[GGA-PBEsol] chalcopyrite copper indium sulfide, (110) facet, d_slab = 3.9 Å: surface energy = 0.4 J m-2
[GGA-PBE] WMo, thin (001)-oriented layer, approximately 10 Å thick, {211} in cubic notation, with niobium replacing the outermost tungsten: electronic DOS in a window of about ±0.2 eV centered on the Fermi energy = 0.674 states/eV per atom